Calculated properties

Q: What does r²SCAN on r²SCAN+rVV10 geometries give for reacted Ga(NMe2)3 (turned into C6H19GaN3 (with H from the slab, on O)) on α-cristobalite SiO2(101) surface with 4.9 single silanol groups per nm² (θ = 0.61 nm⁻²) (remark: other products may be lower)?
A: The ΔVL on adsorption with respect to the adsorbate-free substrate is -0.80 eV.